Simulation summary

F-terminated β-Ga$_{2}$O$_{3}$(010) (11.6 F/nm²), ligand transfer F* + Zn(C2H5)2 → C2H5* + ZnF(C2H5), which hands C2H5 to a top Ga atom (originally bonded to 3 F and 2 O), 1.37 nm² surface cell; r²SCAN+rVV10 (remark: the product has a lower form; the surface is metastable, as it has a lower form); C-Ga distance of the newly formed bond in the product: 1.96 angstrom